{"formula": "trigonal Sr₆Pt₂Au(11-20) surface", "sg": "P-31m, No. 162", "case": "film thickness 14.8 Å", "xc": "r²SCAN", "mean nearest-neighbour distance [Å]": 2.984, "film thickness (nucleus to nucleus) [Å]": 13.55, "shortest interatomic distance [Å]": 2.903}
{"formula": "Sn5Ge2Si5", "sg": "Pm", "case": "Ga substituting for Sn (next to 1 Ge and 3 Sn), 1 in 10", "xc": "optB88-vdW", "remark": "doubtful: it includes the strain energy of another functional's geometry", "substitution energy [eV]": -0.3}
{"formula": "Ca3BSbO3", "sg": "P63/mmc", "case": "S substituting for O, 1 in 18", "xc": "PBEsol", "calculated widest DOS gap near the Fermi level EF [eV]": 2.087, "calculated energy separation between the highest filled and lowest empty states [eV]": 2.087}
{"formula": "monoclinic Sn₅Ge₄Si₃", "sg": "Cm, No. 8", "case": "neutral point defect Si_Sn (next to 1 Ge, 1 Si and 2 Sn), 36-atom cell, chemical potentials of the pure elements", "xc": "r²SCAN", "defect formation energy [eV]": -0.3}
{"formula": "monoclinic KRuPb₂O₆(010) surface", "sg": "P2₁/c, No. 14", "case": "film thickness 12.5 Å", "xc": "HSEsol", "remark": "doubtful: it includes the strain energy of another functional's geometry", "γ_surf [J m-2]": 0.2}
{"formula": "CsTl4I5", "sg": "Immm", "case": "(010) surface, 10.6 Å film", "xc": "r²SCAN", "E_vac − E_CBM [eV]": 2.4}
{"formula": "tetragonal BaIn₂Te₄", "sg": "P4/nbm, No. 125", "xc": "LDA", "remark": "doubtful: it includes the strain energy of another functional's geometry", "heat of formation [eV per atom]": -0.7}
{"formula": "triclinic In₅SnSbAs₂Te", "sg": "P1, No. 1", "xc": "SOGGA11-X", "remark": "doubtful: it includes the strain energy of another functional's geometry", "mixing energy relative to In₅SnSb₃Te and In₅SnAs₃Te in the P1 structure [meV/atom]": 4.438}